With r2SCAN+rVV10, we obtain for tetragonal YPO4 (110) covered by tetragonal LaOCl (001) a work of separation of 0.51 J m-2, a shortest distance across the interface of 2.72 angstrom and an interfacial dipole of 0.00 eV.